DFT results

Q: What does r2SCAN+SOC give for holes in lithium tetrahydridoberyllate (Li₂BeH₄) in No. 14?
A: The thermopower at 600 K for a doping level of 1e+18 cm⁻³ is 751 μV/K, the thermopower at 600 K for a doping level of 1e+19 cm⁻³ is 553 μV/K, the thermopower at 600 K for a doping level of 1e+20 cm⁻³ is 356 μV/K and the thermopower at 600 K for a doping level of 1e+21 cm⁻³ is 170 μV/K.

Q: What does r2SCAN give for Y₄O₄Se₃ in No. 38?
A: The shortest Y–O bond length is 2.20 angstrom and the Se–Se nearest-neighbor distance is 2.46 angstrom.

Q: What does r2SCAN+SOC give for holes in Ba2SrCaSb2O in Immm (remark: The undoped crystal's own electrons and holes change the coefficient by 10 μV/K or more up to 10¹⁹ per cm³ at 900 K, and the second set's often at heavier doping and lower temperature too. Those values hang on the gap, and on giving electrons and holes the same relaxation time. r2SCAN usually makes a gap too narrow. HSE06 gives these bands a gap of 0.76 eV)?
A: The thermopower at 600 K for a doping level of 1e+18 cm⁻³ is 465 μV/K, the thermopower at 600 K for a doping level of 1e+19 cm⁻³ is 280 μV/K, the thermopower at 600 K for a doping level of 1e+20 cm⁻³ is 107 μV/K and the thermopower at 600 K for a doping level of 1e+21 cm⁻³ is 42 μV/K.

Task: estimate the r2SCAN result for beta-ruthenium tetraphosphide (at a temperature of 600 K).
Answer: κph ∥ a 13 W/(m·K), lattice thermal conductivity κl in the b direction 13 W/(m·K) and c-axis lattice thermal conductivity 12 W/(m·K)